DFT results

Within HSE, LuGa(BO3)2 (No. 148) is found to have a net magnetic moment of 0.00 μB per atom.

CaCu2SnSe4 (I-4) was studied in r²SCAN, where its net magnetic moment equals 0.00 μB per atom.